Calculations on a Si dangling bond (backed by three Si, a centre of the Pb family) near the interface of SiO2/Si(110) (at a depth of 0.8 Å in the Si from interface 2) with r2SCAN (remark: one site in one model; one charge is only metastable; the same calculation in HSE06 failed its lab check) yield a +1/0 trap level above the silicon valence band edge of -0.06 eV and a 0/-1 trap level above the silicon valence band edge of 0.89 eV.
Calculations on a Si dangling bond (backed by two Si and one O) with B in place of the Si near the interface of HfO2/SiO2 on Si(001) (top interface SiO2/Si(001), no. 1, 0.6 Å on the Si side) with HISS (remark: one site in one model; one charge is only metastable; its depth differs with its charge; the same calculation in HSE06 missed its lab check) yield a +2/0 trap level above the silicon valence band edge of -0.84 eV and a +1/0 trap level above the silicon valence band edge of -1.70 eV.